Computed values

Calculations on an O atom (bonded to 3 In; 3.71 Å from the defect) at interstitial H (charge +1; as a hydroxyl; nearest metals Zn at 2.4 Å, Ga at 2.5 Å, In at 2.6 Å, In at 2.8 Å and In at 2.9 Å) in amorphous In-Ga-Zn oxide (In:Ga:Zn = 4:1:1) with LAK on r2SCAN geometries (remark: such values missed their lab check; a learned potential made the glass) yield a ¹⁷O quadrupole coupling C_Q (eQV_zz/h) of 4.73 MHz.
Calculations on an O atom (bonded to 2 In and 1 Zn at 1.94 to 2.17 Å) in amorphous 2:1:3 indium-gallium-zinc oxide (defect-free, quenched sample 4) with r2SCAN with semicore states (remark: such values missed their lab check; a learned potential made the glass) yield a ¹⁷O quadrupole coupling C_Q (eQV_zz/h) of 3.23 MHz.
Calculations on an O atom (bonded to 1 In and 2 Ga; 3.70 Å from the defect) at an O vacancy holding two H (charge 0; as two H on metals; the missing O was bonded to 1 In and 2 Ga; nearest metals Ga at 2.0 Å, In at 2.0 Å, Ga at 2.4 Å, Ga at 3.0 Å and Ga at 3.2 Å) in amorphous ternary oxide containing indium and gallium in a mole ratio of 1 to 5 with LAK on r2SCAN geometries (remark: such values missed their lab check; a learned potential made the glass) yield a ¹⁷O quadrupole coupling C_Q (eQV_zz/h) of 4.94 MHz.
Calculations on an O atom (bonded to 2 Ga and 1 Zn; 2.52 Å from the defect) at interstitial H (charge -1; as H on metal; nearest metals Zn at 1.6 Å, Zn at 1.7 Å, Ga at 3.2 Å, Ga at 3.2 Å and Ga at 3.5 Å) in amorphous Ga-Zn oxide (Ga:Zn = 1:1) with LAK on r2SCAN geometries (remark: such values missed their lab check; a learned potential made the glass; usually not the lowest form at this charge; includes a lasting rearrangement of the glass) yield a ¹⁷O quadrupole coupling C_Q (eQV_zz/h) of -3.66 MHz.
With HSE06 on r2SCAN geometries, we obtain for an O atom (bonded to 3 In; 1.61 Å from the defect) at interstitial H (charge +1; as a hydroxyl; nearest metals In at 2.6 Å, In at 2.7 Å, In at 2.8 Å, In at 2.9 Å and In at 3.0 Å) in amorphous ternary oxide containing indium and zinc in a mole ratio of 2 to 1 (remark: such values missed their lab check; a learned potential made the glass) a ¹⁷O quadrupole coupling C_Q (eQV_zz/h) of -4.94 MHz.
Calculations on an O atom (bonded to 2 In and 2 Zn; 2.82 Å from the defect) at an O vacancy with one H 3.4 Å away (charge -1; as H on metal; the missing O was bonded to 3 In and 1 Zn; the metals nearest to the vacant site are In at 1.7 Å, Zn at 2.0 Å, Zn at 2.2 Å, Zn at 2.7 Å and Zn at 3.0 Å) in amorphous In-Zn oxide (In:Zn = 1:3) with r2SCAN (remark: such values missed their lab check; a learned potential made the glass; it may ionize in a larger cell; metals trap two of the electrons, and in HSE06 such forms are almost never as stable as charge +1) yield a ¹⁷O quadrupole coupling C_Q (eQV_zz/h) of 1.90 MHz and a ηQ of 0.86.
Calculations on an O atom (bonded to 3 Ga; 3.17 Å from the defect) at an O vacancy with one H 3.9 Å away (charge -1; as H on metal; the missing O was bonded to 2 Ga and 2 Zn; the metals nearest to the vacant site are Ga at 1.4 Å, Ga at 1.7 Å, Ga at 2.1 Å, Ga at 3.0 Å and Ga at 3.6 Å) in amorphous ternary oxide containing gallium and zinc in a mole ratio of 5 to 1 with r2SCAN (remark: such values missed their lab check; a learned potential made the glass; metals trap two of the electrons) yield a ¹⁷O quadrupole coupling C_Q (eQV_zz/h) of 5.63 MHz and a ηQ of 0.43.
With HSE06 on r2SCAN geometries, we obtain for an O atom (bonded to 2 In and 1 Ga; 3.13 Å from the defect) at an O vacancy (charge +2; the missing O was bonded to 3 Ga; nearest metals Ga at 2.2 Å, Ga at 2.5 Å, Ga at 2.6 Å, Ga at 2.8 Å and Ga at 3.1 Å) in amorphous In-Ga oxide (In:Ga = 2:1) (remark: such values missed their lab check; a learned potential made the glass; the structure isn't a minimum in HSE06) a ¹⁷O quadrupole coupling C_Q (eQV_zz/h) of 3.56 MHz.
With r2SCAN, we obtain for an O atom (bonded to 1 In and 3 Zn; 2.61 Å from the defect) at interstitial H (charge +1; as a hydroxyl; nearest metals Zn at 2.4 Å, Zn at 2.4 Å, Zn at 2.5 Å, In at 2.8 Å and Ga at 2.8 Å) in amorphous 1:3:6 indium-gallium-zinc oxide (remark: such values missed their lab check; a learned potential made the glass; includes a lasting rearrangement of the glass) a ¹⁷O quadrupole coupling C_Q (eQV_zz/h) of 2.63 MHz and a ηQ of 0.52.
With r2SCAN, we obtain for an O atom (bonded to 1 In and 3 Zn; 3.66 Å from the defect) at interstitial H (charge +1; as a hydroxyl; nearest metals Zn at 2.4 Å, Zn at 2.4 Å, Zn at 2.5 Å, Zn at 2.6 Å and In at 2.6 Å) in amorphous In-Zn oxide (In:Zn = 1:2) (remark: such values missed their lab check; a learned potential made the glass; the sign means little, as η is near 1) a ¹⁷O quadrupole coupling C_Q (eQV_zz/h) of -1.14 MHz and a ηQ of 0.90.
With LAK on r2SCAN geometries, we obtain for an O atom (bonded to 3 Ga; 3.06 Å from the defect) at interstitial H (charge +1; as a hydroxyl; nearest metals Ga at 2.5 Å, Ga at 2.5 Å, Zn at 2.9 Å, In at 3.0 Å and In at 4.0 Å) in amorphous In-Ga-Zn oxide (In:Ga:Zn = 1:2:1) (remark: such values missed their lab check; a learned potential made the glass; includes a lasting rearrangement of the glass) a ¹⁷O quadrupole coupling C_Q (eQV_zz/h) of 3.92 MHz.
Calculations on an O atom (bonded to 3 In and 1 Zn at 1.99 to 2.20 Å) in amorphous In-Zn oxide (In:Zn = 1:1) (defect-free, quenched sample 5) with r2SCAN with semicore states (remark: such values missed their lab check; a learned potential made the glass; the sign means little, as η is near 1) yield a ¹⁷O quadrupole coupling C_Q (eQV_zz/h) of 1.45 MHz.
Calculations on an O atom (bonded to 4 Ga at 1.85 to 2.25 Å) in amorphous ternary oxide containing gallium and zinc in a mole ratio of 2 to 1 (defect-free, quenched sample 4) with r2SCAN with semicore states (remark: such values missed their lab check; a learned potential made the glass; the sign means little, as η is near 1) yield a ¹⁷O quadrupole coupling C_Q (eQV_zz/h) of -2.40 MHz.
Calculations on an O atom (neighbours Zn at 1.89 Å (which has 4 O), Zn at 1.94 Å (4 O), Zn at 1.96 Å (3 O), Zn at 2.04 Å (5 O); 2.79 Å from the defect) at interstitial H (charge -1; as H on metal; nearest metals Zn at 1.7 Å, Zn at 1.7 Å, Zn at 2.9 Å, Zn at 3.1 Å and Zn at 3.2 Å) in amorphous ternary oxide containing indium and zinc in a mole ratio of 1 to 5 with LAK on r2SCAN geometries (remark: such values missed their lab check; a learned potential made the glass; usually not the lowest form at this charge) yield a ¹⁷O quadrupole coupling C_Q (eQV_zz/h) of 2.42 MHz and a ηQ of 0.70.
With HSE06 on r2SCAN geometries, we obtain for an O atom (bonded to 1 In, 1 Ga and 2 Zn; 3.85 Å from the defect) at an O vacancy with one H 3.4 Å away (charge -1; as H on metal; the missing O was bonded to 1 Ga and 3 Zn; the metals nearest to the vacant site are Zn at 1.5 Å, Ga at 1.6 Å, Zn at 2.8 Å, Zn at 3.3 Å and Zn at 3.4 Å) in amorphous In-Ga-Zn oxide (In:Ga:Zn = 1:1:2) (remark: such values missed their lab check; a learned potential made the glass; metals trap two of the electrons, and in HSE06 such forms are almost never as stable as charge +1) a ¹⁷O quadrupole coupling C_Q (eQV_zz/h) of -3.48 MHz.
Calculations on an O atom (bonded to 4 In; 2.39 Å from the defect) at interstitial H (charge -1; as H on metal; nearest metals In at 2.0 Å, In at 2.1 Å, In at 2.1 Å, In at 2.4 Å and In at 4.0 Å) in amorphous In-Ga oxide (In:Ga = 3:1) with LAK on r2SCAN geometries (remark: such values missed their lab check; a learned potential made the glass; usually not the lowest form at this charge) yield a ¹⁷O quadrupole coupling C_Q (eQV_zz/h) of -1.69 MHz.